Simulation summary

Formula; Space group; System; Functional; Result; measured
CdHgSe2 (cadmium mercury selenide); I-42d; Br_Se, 1 in 16; HSE06 hybrid DFT; "calculated widest gap near the Fermi level 0.577 eV; calculated gap between filled and empty levels 0.000 eV"; -
A-type Y2O3; P-3m1; -; RS-DDH; "calculated widest gap near the Fermi level 6.434 eV; calculated gap between filled and empty levels 6.434 eV"; Y2O3 (Ia-3): band gap 5.6 eV (approximate)
thenardite-type Cd2SiO4; -; neutral Va_O, 28-atom cell; DFT (PBEsol); "calculated widest gap near the Fermi level 1.534 eV; calculated gap between filled and empty levels 1.534 eV"; -
MnPdO4; P21/c; neutral O vacancy (next to 2 Mn and 1 Pd), 36-atom cell; HSE06 hybrid DFT; "calculated widest gap near the Fermi level 1.406 eV; calculated gap between filled and empty levels 1.406 eV; net spin moment of the cell 0.000 μB; largest spin moment on one atom 3.553 μB"; -